{"formula": "Hf on Si's site near the interface of Hf0.5Zr0.5O2/SiO2 on Si(001)", "case": "1.5 Å into the amorphous SiO2 from interface 2, the first interface of SiO2 with Hf0.5Zr0.5O2, at a site bonded to 4 O, Fermi level at the VBM of Si, against hcp Hf and Si", "xc": "HISS", "remark": "one site in one model; a hybrid's energy for a metal is a doubtful reference; not checked against measurements", "E_form(q = 0) [eV]": -0.93}
{"formula": "clean Rh(111)", "case": "band of the rock of CH2 bonded to C and Rh (one mode per cell) at the reacting site after the step ZnEt2 → ZnEt* + Et*, 1.0 nm² surface cell", "xc": "r2SCAN+rVV10", "remark": "such values missed their lab check in r2SCAN+rVV10; the product may have lower forms", "harmonic vibrational frequency [cm^-1]": 608, "harmonic wavenumber ν̃ of the deuterated analogue (D instead of H) [cm^-1]": 455}
{"formula": "the (20-25)[1-210] symmetric tilt grain boundary in hcp Hf", "xc": "RPBE", "remark": "the same calculation in r2SCAN missed its lab check; a lower structure may exist", "grain-boundary energy, γ_GB [J m⁻²]": 0.643}
{"formula": "β-ZrF₄(100) bearing one additional ZrF₄ unit", "case": "reaction Zr* + 4 F* + 3 NH3(g) → ZrF(NH2)3(g) + 3 HF(g) at the added Zr atom (originally bonded to 6 F), 1.54 nm² supercell", "xc": "RPBE//r2SCAN+rVV10", "remark": "r2SCAN+rVV10 missed its lab check on which materials etch", "overall reaction energy per removed atom [eV]": 3.66}
{"formula": "hydroxylated m-HfO₂(-111), OH_t = 2.3 nm⁻² and OH_br = 2.3 nm⁻² (t = terminal, br = bridging)", "case": "reaction O-H* + O-Ti(OiPr)3* → (O)2Ti(OiPr)2* + iPrOH (later ligand exchange; following O-H* + Ti(OiPr)4 → O-Ti(OiPr)3* + iPrOH; the grafted Ti is bonded to two O of the surface), 1.31 nm² supercell", "xc": "r2SCAN+rVV10", "remark": "this method missed its lab check on barriers; a higher saddle may lie on the way; a lower path may exist", "E_a [eV]": 1.41, "reverse activation energy from the adsorbed products [eV]": 0.00, "energetic span of the reaction path, desorption included (largest rise from any state to a later one) [eV]": 2.89}
{"formula": "C on Si's site with added H near the interface of nitrided SiO2 on the polar faces of 4H-SiC", "case": "nitrided SiO₂/4H-SiC interface 1 (Si face, (0001)), 5.8 Å into the 4H-SiC", "xc": "HSE06", "remark": "one site in one model", "total spin moment in charge state -1 [μ_B]": 0.00}
{"formula": "a-GeSe₂", "case": "reaction Se-Se + H2S → Se-SH + H-Se of one molecule with one Se-Se bond, at one 2.36 Å bond picked as typical, with the attacked Se bonded to 1 Se and 1 Ge, and the leaving Se to 1 Ge and 1 Se at an angle of 98° to the bond", "xc": "r2SCAN on r2SCAN+rVV10 geometries", "remark": "the same calculation in r2SCAN+rVV10 missed its lab check on reaction energies; a learned potential made the glass", "reaction energy ΔE referenced to the isolated molecule and the bare glass, negative if favorable [eV]": 0.66}
{"formula": "a-InGaZnO (In:Ga:Zn = 2:2:1)", "case": "metal atom (of those within 4 Å) whose 1s level changes most at interstitial H (charge +1)", "xc": "LAK ΔSCF on r2SCAN geometries", "remark": "not checked against measurements; a learned potential made the glass; without the cell's charged background, about 0.2 eV higher per unit of positive charge; some sites include a lasting rearrangement of the glass", "average Zn 2p binding energy shift for 11 sites occupied by Zn, with respect to the Zn average in the defect-free film [eV]": 0.14, "minimum Zn 2p core-level binding-energy shift over 11 Zn sites (relative to the Zn mean in the defect-free film) [eV]": -0.33}
{"formula": "Ge dangling bond back-bonded to three Ge atoms near the SiO₂/Ge(001) interface", "case": "1.1 Å into the Ge from interface 2, total charge 0, reaction: Ge-H → bare Ge + H in a nearby bond", "xc": "r2SCAN", "remark": "one path at one site in one model; the products have a lower arrangement; only H's modes are counted; not checked against measurements", "zero-point energy correction to the forward activation energy, with hydrogen [eV]": -0.059, "ZPE correction to E_a,fwd with D in place of H [eV]": -0.042, "ZPE correction to the reverse activation energy (H) [eV]": -0.054, "zero-point energy correction to the reverse barrier for deuterium [eV]": -0.039, "ZPE(final state) − ZPE(initial state), H isotope [eV]": -0.005, "change in reaction energy due to zero-point energy, deuterated [eV]": -0.003}
{"formula": "amorphous In-Ga oxide (In:Ga = 1:5)", "case": "Ga atom (bonded to 5 O; 3.97 Å from the defect) at an O vacancy with one H 2.8 Å away (charge -1; as H on metal; the missing O was bonded to 3 Ga; the metals nearest to the vacant site are Ga at 1.5 Å, Ga at 1.7 Å, Ga at 2.2 Å, Ga at 3.2 Å and Ga at 3.3 Å)", "xc": "HSE06 on r2SCAN geometries", "remark": "such values missed their lab check; a learned potential made the glass; metals trap two of the electrons, and in HSE06 such forms are almost never as stable as charge +1", "⁷¹Ga quadrupole coupling constant (C_Q) [MHz]": 13.6}
{"formula": "diamond cubic Si", "sg": "Fd-3m", "case": "sulfur-tin pair (S_{Si}–Sn_{Si}), charge +1, spin 1/2, about C3v symmetry, nucleus: Si with 4 Si at 2.35 to 2.36 Å, 3.86 Å from the atom with the most spin, mean of 3 alike", "xc": "HSE06", "remark": "probably depends on the cell's size; the isotropic part lacks core polarization", "smallest-magnitude principal value of the ²⁹Si hyperfine tensor [MHz]": -6.33, "²⁹Si hyperfine parameter A_2 (principal values ordered by magnitude) [MHz]": -6.58, "largest-magnitude principal value of the ²⁹Si hyperfine tensor [MHz]": -8.06}
{"formula": "cubic SrTiO₃ (Pm-3m) with Zr at 6.25% of the Ti positions and a dopant density of 1.0 × 10²¹ /cm³", "case": "neutral dopants in a periodic supercell, undoped r2SCAN lattice parameters, without SOC", "xc": "LAK on r2SCAN geometries", "remark": "not checked against measurements; forms that distort the whole host were lower", "doping-induced valence band edge shift (aligned at the host cores) [eV]": -0.027, "unfolded spectral weight of the valence band maximum [%]": 100, "Zr contribution to the valence band maximum [%]": 0.0, "CBM energy of the doped crystal relative to the pristine CBM, after alignment at the host cores [eV]": 0.040, "fraction of spectral weight preserved at the conduction band edge [%]": 87, "projection of the CBM state onto Zr [%]": 0.8}
{"formula": "the aqueous cleavage of the Si-Si bond of Si(SiH3)(OH)2-SiH3 (a cluster model of silicon) by HF2⁻", "case": "no further explicit waters, etchant at 1 mol/L, associative path", "xc": "DLPNO-CCSD(T)/CBS//B3LYP-D4 plus ωB97M-V/SMD solvation", "remark": "this method missed its lab check; with so few waters the separated reactants lie too high, so the etchant seems too reactive", "complexation free energy at 25 °C (reactant complex minus separated reactants) [kJ mol⁻¹]": -3.3, "ΔG_TS1 relative to the sum of the isolated reactants (Si–F bond making, T = 25 °C) [kJ mol⁻¹]": 28.0, "free energy ΔG of the reaction intermediate referenced to infinitely separated reactants (adduct, 25 °C) [kJ mol⁻¹]": 15.0, "Gibbs energy at 25 °C of the second activated complex (Si–Si bond scission and 2 hydrogen transfers) taking the separated reactants as zero [kJ mol⁻¹]": 31.4, "Gibbs free energy of the product complex relative to the separated reactants at 25 °C [kJ mol⁻¹]": -135.5}
{"formula": "a-InGaZnO (In:Ga:Zn = 1:3:2)", "case": "Ga atom (bonded to 4 O at 1.80 to 1.91 Å), undefected host, quenched structure no. 8", "xc": "r2SCAN with semicore states", "remark": "such values missed their lab check; a learned potential made the glass", "⁷¹Ga quadrupole coupling constant (C_Q) [MHz]": 23.4}
{"formula": "a-InGaZnO₄ (6.9 OH/nm²)", "case": "band of the O-H stretch of hydrogen-bonded OH bonded to Ga and In (one mode per cell) at the reacting site after the step O-AlCl2* + H2O → O-AlCl(OH)* + HCl (earlier: AlCl3 monomer binds at O-H and loses Cl as HCl), 1.2 nm² surface cell", "xc": "rev-vdW-DF2", "remark": "such values missed their lab check in r2SCAN+rVV10; one small patch, and a learned potential made the glass; the product may have lower forms", "harmonic vibrational frequency [cm^-1]": 3107}
{"formula": "amorphous Ga₂O₃", "case": "H atom (of a hydroxyl; nearest O at 0.963 and 2.44 Å; its O has Ga at 1.91 Å (which has 3 O), Ga at 2.00 Å (5 O)) at interstitial H (charge -1; as a hydroxyl; nearest metals Ga at 2.5 Å, Ga at 2.6 Å, Ga at 3.1 Å, Ga at 3.1 Å and Ga at 3.2 Å)", "xc": "LAK on r2SCAN geometries", "remark": "such values missed their lab check, which had only other elements; a learned potential made the glass; metals trap two of the electrons; includes a lasting rearrangement of the glass", "NQCC C_Q for ²H [MHz]": 0.307, "electric-field-gradient (EFG) asymmetry η": 0.04}
{"formula": "a bilayer of HfSSe (S-Hf-Se from the bottom) on SnS2 in AbC BcA stacking", "case": "sites lettered from the bottom, anions in capitals, strained to a common lattice", "xc": "rev-vdW-DF2", "remark": "not checked against measurements; sensitive to the choice of valence shells", "interlayer sliding energy measured from the AbC AbC registry [meV per unit cell]": 17.69, "interlayer distance between facing atomic planes [Å]": 3.049}
{"formula": "ZrHfO₄", "sg": "Pc", "case": "lanthanum-yttrium pair (La_{Hf}–Y_{Hf}), 0 charge state, polar o-phase, Hf and Zr ordered on alternate (001) planes", "xc": "r2SCAN", "remark": "such values missed their lab check", "O 1s initial-state CLS (binding-energy scale, perfect-crystal reference) of one atom at a distance of 1.5 Å from the defect centre [eV]": 3.03, "O 1s initial-state CLS (binding-energy scale, perfect-crystal reference) of one atom at a distance of 1.8 Å from the defect centre [eV]": 0.00, "O 1s initial-state CLS (binding-energy scale, perfect-crystal reference) of one atom at a distance of 2.2 Å from the defect centre [eV]": -0.20, "O 1s initial-state CLS (binding-energy scale, perfect-crystal reference) of one atom at a distance of 2.7 Å from the defect centre [eV]": 2.84, "O 1s initial-state CLS (binding-energy scale, perfect-crystal reference) of one atom at a distance of 2.8 Å from the defect centre [eV]": -0.18, "O 1s binding energy shift from the defect-free crystal in the initial-state approximation, for one atom 2.9 Å from the defect centre (lower value of 2 site types at this distance) [eV]": -0.29}
{"formula": "clean Al(111)", "case": "band of the symmetric C-H stretch of CH3 bonded to N (2 modes per cell) at the reacting site before the step SiMe3* → SiMe2* + Me* (earlier: SiMe3(NMe2) dissociates at its bond to NMe2), 1.1 nm² surface cell", "xc": "PBEsol", "average length of the bonds undergoing the stretching vibration [Å]": 1.108}
{"formula": "monoclinic ZrO₂", "sg": "P2₁/c", "case": "carbon-for-oxygen substitution (C_{O}), -2 charged defect at the triply coordinated oxygen position", "xc": "PBEsol", "nearest-neighbor C–O distance [Å]": 2.66, "k_stretch(C–O) for the nearest O [eV/Å²]": 4.4, "separation of carbon from its 2nd nearest neighbouring oxygen atom [Å]": 2.71, "bond-stretching force constant between carbon and its 2nd closest oxygen atom [eV/Å²]": 4.3}
{"formula": "RuSi", "sg": "Pm-3m", "case": "nickel diffusing interstitially", "xc": "PBEsol on r2SCAN geometries", "remark": "not checked against measurements", "migration barrier in all three dimensions [eV]": 0.37, "transition-state solution energy of Ni, highest saddle, vs. elemental bulk Ni [eV]": 5.94}
{"formula": "gas-phase dissociation BH(tBu)2⁻ → BH(tBu) + tBu⁻", "xc": "ωB97M-V//ωB97X-D3(BJ)", "remark": "not checked against measurements; more diffuse functions might bind the anion more; the ion is at best metastable", "E_diss at 0 K [eV]": 3.83}
{"formula": "unsupported (101) slab of rutile TiO₂ (space group P42/mnm) containing 6 cation layers", "case": "p(2×1), both faces with 1 O replaced by 2 Cl apiece, per 50 Å² cell", "xc": "one-shot HSE06 on r2SCAN+rVV10 orbitals and geometries", "remark": "not checked against measurements", "surface energy per unit area (mean of both faces, relative to the crystal and free HCl and H2O at 0 K) [J m⁻²]": 0.68, "reaction energy ΔE_r of the pristine film with HCl, releasing H₂O, per O replaced by 2 Cl (negative if favourable) [eV]": -1.312, "ionization energy shift with respect to the bare film (referenced to the bulk band edge, average of both faces) [eV]": 1.21}
{"formula": "adsorbed Cl atom on the Cu(100) surface", "case": "1.7 chlorine atoms per square nanometre, energetically most favourable site", "xc": "r2SCAN+rVV10 on rescaled rev-vdW-DF2 geometries", "remark": "the same calculation in rev-vdW-DF2 missed its lab check on pure metals", "reaction energy of HCl(g) → Cl* + ½ H₂(g), negative if exothermic [eV]": -1.51}
{"formula": "bare Mo(110)", "case": "Cl atom (bonded to W) of intact adsorbed WCl5, coverage 0.89 per nm²", "xc": "r2SCAN ΔSCF on r2SCAN+rVV10 geometries", "remark": "not checked against measurements; at best metastable, as a reacted form is lower; a charge-transfer final state, so the main line may lie higher", "ΔBE(Cl 2p3/2) vs. Cl bonded to H in HCl(g) (adsorbate-free surface work function Φ added) [eV]": -5.50, "electronic relaxation part of the work-function-corrected chlorine 2p3/2 XPS shift vs. Cl attached to H in HCl vapour (Φ of the adsorbate-free surface added) [eV]": -3.78}
{"formula": "OsAl", "sg": "Pm-3m", "case": "Br migration by the interstitial mechanism", "xc": "RPBE + harmonic transition-state theory on rescaled r2SCAN geometries and vibrations", "remark": "not checked against measurements; the small cell strains the interstitial, raising its energy; the small cell strains the saddle, raising its energy; most of the impurity would be trapped at vacancies, so a measured diffusivity would be lower", "log₁₀ D (D in m²/s) at 100 °C": -18.5, "log₁₀ D (D in m²/s) at 400 °C": -13.1, "log₁₀ D (D in m²/s) at 800 °C": -10.6, "effective activation energy of diffusivity, −k_B d(ln D)/d(1/T), at 400 °C [eV]": 0.89, "common logarithm of the diffusion frequency factor D₀ in m²/s at 400 °C": -6.4}
{"formula": "reaction Hf(CH3O)(MeCp)(CH3)* → Hf(MeCp)(CH3)* + CH3O* on Hf/N-terminated HfN(100)", "xc": "harmonic transition-state theory on r2SCAN+rVV10//rev-vdW-DF2", "remark": "the same calculation in rev-vdW-DF2 missed its lab check on barriers", "base-10 logarithm of the forward reaction rate constant in s⁻¹ at 200 °C": 0.9, "base-10 logarithm of the forward reaction rate constant in s⁻¹ at 300 °C": 3.0, "base-10 logarithm of the forward reaction rate constant in s⁻¹ at 400 °C": 4.4, "lg(k_rev/s⁻¹) at 300 °C, site-normalised, unit coverages": 5.0}
{"formula": "ZrSiO₄", "sg": "I4₁/amd", "case": "lanthanum-nitrogen pair (La_{Zr}–N_{O}), charge 0, spin 1, about Cs symmetry, nucleus: O with 1 Si at 1.61 Å, 1 Zr at 2.16 Å and 1 La at 2.34 Å, 2.76 Å from the atom with the most spin", "xc": "r2SCAN on HSE06 geometries", "remark": "the ground state is unsure; in a test radical the isotropic part was over 25% off the all-electron value", "isotropic hyperfine parameter a for ¹⁷O [MHz]": -1.22, "axial component of the ¹⁷O hyperfine tensor, (A∥ − A_iso)/2 [MHz]": -1.17}
{"formula": "amorphous oxide of In and Ga in the atomic ratio 1:2", "case": "Ga atom (bonded to 4 O; 3.71 Å from the defect) at an O vacancy (charge 0; the missing O was bonded to 2 In and 1 Ga; nearest metals Ga at 1.5 Å, In at 1.8 Å, In at 2.3 Å, Ga at 3.4 Å and Ga at 3.4 Å)", "xc": "r2SCAN", "remark": "such values missed their lab check; a learned potential made the glass", "⁷¹Ga quadrupole coupling constant (C_Q) [MHz]": 22.2, "electric-field-gradient (EFG) asymmetry η": 0.73}
{"formula": "In solute atom at a CSL interface of Mo(110) and Ru(0001)", "case": "one impurity atom per 1.05 nm², near-coincidence match of 15:16 surface cells, in-plane rotation 24.7°, misfit accommodated by straining the ruthenium 3% and 0.9%", "xc": "PBEsol", "remark": "the same calculation in r2SCAN missed its lab check; an idealized interface, with no sites tried inside the Ru", "effect of solute on work of separation, per solute atom, Rice-Wang (positive = cohesion-enhancing, negative = embrittling), Mo-side fracture surface carrying the solute [eV]": -1.72}
{"formula": "*Al(C₂H₅)₃F + *RuF₄ → *Al(C₂H₅)₂F + *Ru(C₂H₅)F₄ on the mixed Al/Ru-terminated RuAl(110) surface", "xc": "rev-vdW-DF2", "remark": "this method missed its lab check; a bond is so stretched that an adsorbate may be little more than its pieces; the barrier may be far too high, as the path may not begin at the reactant's lowest pose; the path's real top is probably higher; only an estimate, as no saddle converged; further bonds break past the saddle", "energy barrier measured from the isolated adsorbed reactants [eV]": 1.87}
{"formula": "amorphous oxide of In and Ga in the atomic ratio 3:1", "case": "Ga atom (bonded to 5 O; 2.69 Å from the defect) at an O vacancy with one H 3.6 Å away (charge -1; as H on metal; the missing O was bonded to 3 In and 1 Ga; the metals nearest to the vacant site are Ga at 1.3 Å, In at 1.7 Å, In at 2.6 Å, In at 2.6 Å and In at 3.7 Å)", "xc": "r2SCAN", "remark": "such values missed their lab check; a learned potential made the glass; metals trap two of the electrons, and in HSE06 such forms are almost never as stable as charge +1; the sign means little, as η is near 1", "⁷¹Ga quadrupole coupling constant (C_Q) [MHz]": 15.6, "electric-field-gradient (EFG) asymmetry η": 0.92}